DFT results

1. LaAg2Zn (R-3m), (10-10) face, film thickness 7.9 Å: optB88-vdW WF 3.55 eV
2. Cs2Pt3Te4 (Fmmm), (110) face, film thickness 9.0 Å: HSE06 WF 4.25 eV
3. La3AuAg3 (Imm2), (100) face, film thickness 9.3 Å: r²SCAN WF 3.10 eV
4. In4GaTe3Se2 (R-3m), (11-20) face, film thickness 8.4 Å: SG4 WF 4.27 eV
5. Y5ZrN6 (C2/m), (010) face, film thickness 5.1 Å: HSE06 WF 2.19 eV
6. BaPdSi3 (I4mm), (100) face, film thickness 6.6 Å: MS-PBEl WF 3.41 eV
7. Pd2Sn3 (P6_3/mmc), (0001) face, film thickness 19.5 Å: r²SCAN WF 4.04 eV
8. Mg3Ga (P-6m2), (11-20) face, film thickness 7.9 Å: PBEsol WF 3.57 eV